Hf₆CuGa₂ [P6̄2m, #189], neutral gallium-on-hafnium antisite (14-fold site), relative to the pure elements, supercell of 27 atoms by DFT-r2SCAN => formation energy -0.24 eV
K₃Au₃As₂ [R3̄m, #166], neutral gold-on-arsenic antisite, relative to the pure elements, supercell of 32 atoms by PBEsol+D3(BJ) (remark: doubtful: it includes the strain energy of another functional's geometry) => formation energy 1.78 eV
MgZr₂Mo [P4/mmm, #123], neutral magnesium-site vacancy, relative to the pure elements, supercell of 32 atoms by DFT-HSE06 (remark: doubtful: it includes the strain energy of another functional's geometry) => formation energy 1.68 eV
ScPdZn₄ [F4̄3m, #216], neutral palladium-on-scandium antisite, relative to the pure elements, supercell of 24 atoms by DFT-r2SCAN => formation energy -0.09 eV
La₃ScNi₈ [Cm, #8], neutral lanthanum-site vacancy (next to 1 La, 12 Ni and 3 Sc), relative to the pure elements, supercell of 36 atoms by MACE-MPA-0 (machine-learned potential) => formation energy 0.14 eV
Zr3PtNi2Zn3 [P31m], neutral Ni vacancy, 27-atom cell, from the pure elements by DFT-HSE06 (remark: doubtful: it includes the strain energy of another functional's geometry) => formation energy 1.85 eV
Mg₁₄NiSn [Amm2, #38], neutral magnesium-site vacancy (site 1 of 7), relative to the pure elements, supercell of 32 atoms by DFT-PBEsol => formation energy 0.81 eV
CaCu₂Ge [P6₃/mmc, #194], neutral copper self-interstitial, relative to the pure elements, supercell of 32 atoms by DFT (LDA) (remark: doubtful: it includes the strain energy of another functional's geometry) => formation energy 0.25 eV
InAl₅As₅Sb [Cm, #8], neutral hydrogen interstitial, relative to the pure elements, supercell of 36 atoms by DFT-HSE06 (remark: doubtful: it includes the strain energy of another functional's geometry) => formation energy 1.73 eV
YSO [Cmce, #64], neutral oxygen self-interstitial, relative to the pure elements, supercell of 36 atoms by DFT-PBEsol (remark: doubtful: it relaxed to a cell whose proportions differ from the given one's by over 8%) => formation energy -0.94 eV
Cu₄TiTe₄ [I4̄2m, #121], neutral titanium-site vacancy, relative to the pure elements, supercell of 36 atoms by DFT-r2SCAN => formation energy 3.19 eV
Y₃Pd₈Cu [Cm, #8], neutral carbon interstitial, relative to the pure elements, supercell of 36 atoms by DFT-HSE06 (remark: doubtful: it includes the strain energy of another functional's geometry) => formation energy 1.23 eV
GaAl₅As₄Sb₂ [P3m1, #156], neutral arsenic-site vacancy (site 3 of 4), relative to the pure elements, supercell of 48 atoms by DFT-PBEsol => formation energy 3.70 eV
Co₃Ag₂Cu₃ [Cm, #8], neutral copper-site vacancy (next to 2 Ag, 6 Co and 4 Cu), relative to the pure elements, supercell of 24 atoms by DFT-PBEsol => formation energy 1.43 eV
InGa₆AsSb₆ [P1, #1], neutral gallium-site vacancy (site 3 of 6), relative to the pure elements, supercell of 42 atoms by DFT-PBEsol (remark: doubtful: it includes the strain energy of another functional's geometry) => formation energy 1.82 eV
Nb₂Rh₂InSb [I4̄2d, #122], neutral rhodium-on-antimony antisite, relative to the pure elements, supercell of 24 atoms by revTPSS (remark: doubtful: it includes the strain energy of another functional's geometry) => formation energy 4.14 eV